Within r²SCAN, hexagonal Li₃Lu₃AlSi₂ (#189) is found to have a ρ_calc of 5.97 g/cm^3, an energy above the lowest-energy combination of other phases of 14 meV per atom, a cohesive energy of the solid of 3.91 eV/atom and a density of states at the Fermi energy of 0.17 per eV per atom. rhombohedral Ba₃SrPtHg₃ (#166) was studied in r2SCAN+rVV10, where its ρ_calc equals 8.50 g/cm^3, its energy above the lowest-energy combination of other phases equals 76 meV per atom, its cohesive energy of the solid equals 2.71 eV/atom and its density of states at the Fermi energy equals 0.68 per eV per atom. tetragonal NaCrFeAs₂ (#119) was studied in r²SCAN, where its ρ_calc equals 4.93 g/cm^3, its energy above the lowest-energy combination of other phases equals 89 meV per atom, its cohesive energy of the solid equals 3.31 eV/atom and its density of states at the Fermi energy equals 0.43 per eV per atom. tetragonal NaTl₃Se₄ (#97) was studied in r2SCAN+rVV10, where its ρ_calc equals 7.33 g/cm^3, its energy above the lowest-energy combination of other phases equals 13 meV per atom and its cohesive energy of the solid equals 2.89 eV/atom. Within r²SCAN, hexagonal Mo₂Be₂C₃ (#194) is found to have a ρ_calc of 6.69 g/cm^3, a cohesive energy of the solid of 6.17 eV/atom and a density of states at the Fermi energy of 0.124 per eV per atom. Within r²SCAN, trigonal Y₄MgGe₃ (#162) is found to have a ρ_calc of 5.16 g/cm^3, a cohesive energy of the solid of 4.55 eV/atom and a density of states at the Fermi energy of 0.169 per eV per atom. Measurements on NaAsS2 (P21/c) find a density of 2.86 g/cm³ (monoclinic, directly measured density). Within r2SCAN+rVV10, monoclinic NaAsS₂ (#14) is found to have a ρ_calc of 3.07 g/cm^3, an energy above the lowest-energy combination of other phases of 22 meV per atom and a cohesive energy of the solid of 3.28 eV/atom. Li2RhF (R-3m) was studied in r²SCAN, where its ρ_calc equals 5.35 g/cm^3, its energy above the lowest-energy combination of other phases equals 58 meV per atom and its density of states at the Fermi energy equals 0.23 per eV per atom.